DFT results

Q: What does PET-OMat-S (machine-learned potential) give for K2CdGeSe3S (No. 36)?
A: The volume is 28 Å³/atom.